DFT results

| Formula | Space group | Theory | B<sub>0</sub> [GPa] |
|---|---|---|---|
| MgAu3 | Cmcm | DFT (r2SCAN) | 127 |
| Ba5As2O2 | Ima2 | r2SCAN+rVV10 | 43 |